Calculated properties

Crystal & Theory & Remark & ΔE of reaction with adsorbates at infinite separation [eV] \\
\hline
on Mo(321), the step Mo(cyclo-CCHCHCHCHCH)(a) → Mo(a) + cyclo-CCHCHCHCHCH(a) & r2SCAN+rVV10//rev-vdW-DF2 & this method puts whole depositions too far uphill & 0.39 \\